gaseous Cd(NH2)2 was studied in PBE0-D3(BJ), where its Cd-N bond distance, center to ligand equals 2.005 Å, its partial charge on the central Cd from IAO population analysis equals 1.26 e and its Bader partial charge on the Cd centre equals 0.98 e.